Simulation summary

compound  symmetry  theory  result
C12H4Br4Se2S4  P-1  r2SCAN+rVV10  volume 16.1 Å³ per atom
Ca4N2BrI  R-3m  DD-r2SCANH  computed smallest direct gap 4.065 eV